LAK run on interstitial O in a stack of amorphous ZrO2 sandwiched between TiN(001) electrodes, 2.0 Å from the electrode's outer plane at interface 2, 8.6×10¹³ per cm² (remark: one site in one model; the defect moves or rebonds away from this site) finished: change in the electrode's Bader electron count caused by the defect = -0.21, Bader charge on O = -1.35 e
HSE run on antiferrodistortive strontium titanium trioxide, Al_Ti, charge +1, spin 1, about C1 symmetry, nucleus: O with 1 Al at 1.94 Å, 1 Ti at 2.15 Å and 3 Sr at 2.75 to 2.82 Å, with the most spin, mean of 2 alike (remark: some of the distortion may be the host's own) finished: ¹⁷O principal hyperfine coupling constant (smallest in magnitude) = 34.8 MHz, ¹⁷O principal hyperfine coupling constant (middle by magnitude) = 35.2 MHz, ¹⁷O A-tensor eigenvalue of largest magnitude = -129 MHz, core spin-polarisation contribution to A_iso(¹⁷O) = 46.5 MHz
rev-vdW-DF2 run on Au adatom on free-standing monolayer SnO (remark: such values missed their lab check) finished: transition level ε(+2/+1) measured from the VBM = -0.91 eV, transition level ε(+2/+1) measured down from the CBM = 3.96 eV, CTL (+2/+1) w.r.t. vacuum = -6.50 eV, transition level ε(+1/0) measured from the VBM = 0.84 eV, transition level ε(+1/0) measured down from the CBM = 2.20 eV, CTL (+1/0) w.r.t. vacuum = -4.74 eV
HSE run on zircon-type hafnium(IV) silicate, B_Si, charge 0, spin 1/2, about Cs symmetry, nucleus: O with 1 B at 1.63 Å and 2 Hf at 2.30 to 2.37 Å, with the most spin finished: Fermi contact hyperfine coupling a_iso of ¹⁷O = -53.7 MHz, uniaxial hyperfine constant b of the oxygen-17 nucleus (A∥ = a + 2b) = -128 MHz, electric quadrupole interaction constant eQV_zz/h of O-17 = -13.5 MHz, asymmetry parameter η = 0.46, spin-up minus spin-down electron count in the atom's Voronoi cell = 0.860 electrons, PAW-sphere s spin population of the atom = 0.013 electrons
ωB97M-V//r2SCAN+rVV10 run on amorphous SiO2 with 4.1 OH per nm², reaction acetone → C3H6O* (in which the surface's O-Si bond parts), 1.45 nm² cell (remark: r2SCAN+rVV10 missed its lab check on barriers; one patch of a glass that a learned potential made; the slab has a lower form) finished: transition-state energy relative to the adsorbed state = 2.04 eV, TS energy relative to separated reactants = 0.90 eV
r2SCAN on r2SCAN+rVV10 geometries run on α-Al2O3 (0001) (hydroxylated, bridging OH: 15.3 nm⁻²), I atom (bonded to Zr; accepting 2 H bonds from O; one of 4 alike) of intact adsorbed ZrI4, coverage 0.73 per nm² finished: Bader atomic charge q(I) in the electronic ground state = -0.57 e, final-state Bader charge of I, including the core-hole charge = 0.07 e, adsorbate's uptake of Bader electrons in response to core ionisation (overstates the charge transfer) = 0.17, CLS_max − CLS_min for I 3d5/2 over like atoms (initial state) = 0.17 eV
rev-vdW-DF2 run on free-standing hexagonal BN monolayer with one N atom replaced by B (remark: depends on the cell's size; not checked against measurements) finished: formation energy when neutral (from α-B and N2 gas) = 6.89 eV, E^f(q = 0) at the B-rich limit = 4.34 eV, E^f(q = 0) at the N-rich limit = 9.44 eV
transition-state theory on rev-vdW-DF2//r2SCAN+rVV10 run on amorphous HfO2 surface bearing 6.7 OH groups per nm², reaction O-H* + Hf(MeCp)2Me(OMe) → O-Hf(MeCp)2(OMe)* + CH4 (Hf(MeCp)2Me(OMe) = methoxo(methyl)bis(methylcyclopentadienyl)hafnium) at a full inhibitor layer of trimethoxy(propyl)silane (bound by Si(nPr)(OMe)3 + H* → SiC5H13O2* + CH4O; 2.5 per nm²), less one molecule per cell,, 1.19 nm² cell, gas at 10 Pa (remark: not checked against measurements; a spectator ligand has slipped on or left its metal; one patch of a glass that a learned potential made; with estimated vibrations) finished: base-10 logarithm of the unimolecular rate constant from the adsorbed state in s⁻¹ at 250 °C = -8.6
HISS run on N dopant at the O site of amorphous Ga-Zn-O with cation ratio Ga:Zn = 1:1, at an O site originally bonded to Ga at 1.89 Å, Zn at 1.94 Å, Zn at 1.97 Å, Zn at 2.05 Å, Fermi level at the conduction band minimum, against ½N2 and ½O2 (remark: a learned potential made the glass; not checked against measurements, and a related check on crystals missed; one site in one model) finished: energy required to form the defect in charge state +1 = 6.87 eV, energy required to form the defect in charge state -1 = 2.92 eV
PBEsol on HSE06 geometries run on diamond cubic Si (Fd-3m), Ge on Si's site next to interstitial H, charge 0, spin 1/2, about C3v symmetry, nucleus: Si with 1 H at 1.58 Å and 3 Si at 2.32 Å, 3.29 Å from the atom with the most spin (remark: this charge is never the stable one; probably depends on the cell's size; the isotropic part lacks core polarization) finished: ²⁹Si Fermi contact term = -59.7 MHz, axial component b of the ²⁹Si hyperfine tensor (A∥ = a + 2b) = -13.9 MHz
harmonic transition-state theory on RPBE//rev-vdW-DF2 run on the reaction SiHBr3* → SiBr3* + H* on W(110) (remark: it probably has a faster way to split; the saddle is mainly another motion than the bond's breaking) finished: log₁₀(k_−1/s⁻¹), reverse step, per site with θ = 1 for each reacting adsorbate, T = 300 °C = -7.0, log10 of the reactive uptake coefficient per gas-surface collision at T = 300 °C = -7.5
harmonic transition-state theory on RPBE//rev-vdW-DF2 run on the reaction CO* → C* + O* on Ni-terminated δ-Ni2Si(100) (axes b < a < c) (remark: the surface itself rearranges; a much lower path may exist) finished: log10 of the forward rate constant in s⁻¹ at 200 °C = -17.1, log10 of the forward rate constant in s⁻¹ at 300 °C = -12.1, log10 of the forward rate constant in s⁻¹ at 400 °C = -8.7, log₁₀(k_−1/s⁻¹), reverse step, per site with θ = 1 for each reacting adsorbate, T = 300 °C = 3.2, log10 of the reactive uptake coefficient per gas-surface collision at T = 300 °C = -15.0
ωB97M-V//r2SCAN+rVV10 run on clean AlN(000-1) 2x2, Al adatom model, reaction In(CH3)3(g) → In(CH3)2* + CH3* (dissociative adsorption; In(CH3)2 goes to the N rest atom and CH3 to the Al adatom) at an adatom and the nearest rest atom (bare Al and bare N), 1.00 nm² cell (remark: not checked against measurements; other bonds change too) finished: energy of reaction, from isolated reactants to product = -4.93 eV
rev-vdW-DF2 run on the reaction Ru(cymene)(chd)* + O* → Ru(cyclo[C(CH(CH2)(CH3))CHCHC(CH3)CHCH])(chd)* + OH* on Ru(10-15) precovered with 5.9 O per nm², 1.69 nm² cell, chd: 1,3-cyclohexadiene, cymene: p-cymene (remark: the layer rearranges into a higher form than its reference, and a lower one may exist; the search may have missed a lower arrangement of the layer) finished: C-H bond length in the transition state (breaking bond) = 1.46 Å, transition-state H–O distance for the bond being formed = 1.29 Å, magnitude of the imaginary frequency at the transition state in the rigid-slab approximation = 1494 cm⁻¹, net atomic Bader charges summed over the adsorbate in the transition state = -0.93 e, ZPE(TS) − ZPE(reactant state) = -0.11 eV
B2GP-PLYP-D3(BJ)//ωB97X-D3(BJ) run on gaseous SiH3Cl, name: chlorosilane finished: IP_vert = 11.67 eV, IP_ad = 11.20 eV
r²SCAN run on amorphous oxide of In and Ga in the atomic ratio 1:1, O atom (bonded to 2 In and 1 Ga; 3.46 Å from the defect) at interstitial H (charge -1; as H on metal; nearest metals Ga at 1.6 Å, In at 1.8 Å, Ga at 3.3 Å, In at 3.3 Å and In at 3.5 Å) (remark: such values missed their lab check; a learned potential made the glass; usually not the lowest form at this charge; includes a lasting rearrangement of the glass) finished: ¹⁷O quadrupolar coupling constant C_Q = 5.12 MHz, electric field gradient asymmetry parameter = 0.19
HSE06 on r2SCAN+rVV10 geometries run on perovskite compound BaTiO3, (110) film clamped to the lattice of SrRuO3, space group Amm2 (remark: not checked against measurements) finished: calculated band gap = 3.5 eV
PBE0-D3(BJ)//ωB97X-D3(BJ) run on gaseous Si(CF3)Cl, name: chloro(trifluoromethyl)silicon (remark: not checked against measurements) finished: IP_vert = 9.82 eV, IP_ad = 9.30 eV, vertical electron affinity EA_v = 1.64 eV, vertical photodetachment energy of the anion = 2.07 eV
CCSD(T)//PBE0-D3(BJ) run on the gas-phase reaction Cr(CO)5(NCMe) → Cr(CO)5 + MeCN, NCMe: acetonitrile (remark: the program warned about an electronic state) finished: BDE_298 = 133.4 kJ/mol
PBE0-D3(BJ)//ωB97X-D3(BJ) run on gas-phase ion-pair formation e⁻ + IrCp(CO)(OH2) → IrCp(OH2)⁻ (as loosely held pieces) + CO⁺ + e⁻ (remark: not checked against measurements) finished: thermochemical threshold Eth(0 K) = 16.29 eV
r2SCAN+rVV10+SOC run on an adatom of Si on free-standing monolayer 2H-MoTe2 (remark: the same atoms are lower as another defect; such values missed their lab check) finished: transition level ε(0/−1) measured from the VBM = 1.23 eV, transition level ε(0/−1) measured down from the CBM = -0.19 eV, CTL (0/-1) w.r.t. vacuum = -3.71 eV, transition level ε(−1/−2) measured from the VBM = 1.62 eV, transition level ε(−1/−2) measured down from the CBM = -0.58 eV, CTL (-1/-2) w.r.t. vacuum = -3.33 eV
r2SCAN+rVV10 run on RP-phase Sr4Ti3O10, (001) film at -1% biaxial strain, space group Cmce, the ideal Ruddlesden-Popper cell's axes a ≤ b (remark: this method missed its lab check; r2SCAN+rVV10 missed a lab check of how strain shifts anatase's soft mode) finished: ω_soft (E ∥ a) = 115 cm⁻¹, soft-mode frequency ωs in the b direction = 115 cm⁻¹, polar soft-mode frequency ωSM along c = 188 cm⁻¹, soft-mode fraction of the ionic dielectric tensor component ε_ion,aa = 0.11, soft-mode dielectric strength normalised to the sum over all polar phonons (E ∥ b) = 0.11, fraction of the c-axis ionic permittivity due to the soft mode = 0.31
B3LYP-D4/C-PCM run on the aqueous cleavage of the Ga-O bond of Ga(OH)2(H2O)-OSn(OH)3 (a cluster model of an oxide of In, Ga, Zn or Sn, such as IGZO or ITO) by HF, 3 further explicit waters, etchant at 1 mol/L, a path on which the metal first binds the new group (remark: this method missed its lab check; the metal has fewer neighbors than in many solids, so may react far more easily than its film; the metal may hold too few waters; ωB97M-V's barriers on metals are below measured ones; forms with a further bridge, which can be much lower, were left out) finished: free energy difference at 25 °C between the two points that fix the ωB97M-V barrier (upper minus lower) = 47.8 kJ/mol
r2SCAN+rVV10 run on bare NiSi(010), in the setting Pnma, whose b is the shortest axis, reaction HfCl4 → HfCl3* + Cl* (with further changes of bonds), 1.13 nm² cell (remark: the slab has a lower form) finished: partial charge of the reacting Ni atom at the transition state from Bader analysis = -0.68 e, partial charge of the reacting Si atom at the transition state from Bader analysis = 0.85 e, partial charge of the reacting Hf atom at the transition state from Bader analysis = 2.14 e, partial charge of the reacting Cl atom at the transition state from Bader analysis = -0.78 e